DFT results

As2I4 in No. 2 | r²SCAN+D4 | E_form: -0.17 eV/atom
Co2PdF6 in P42/mnm | r²SCAN+U | volume per atom: 12.5 A^3/atom
TlNp2O6 in P4/nmm | r2SCAN | maximum local magnetic moment: 1.60 μ_B | saturation magnetisation μ_0M_s: 0.00 T | energy advantage of parallel spin alignment over the best alternative arrangement: -5 meV per magnetic atom
NaLi2SrH6 in Fm-3m | r2SCAN | calculated band-gap energy: 0.00 eV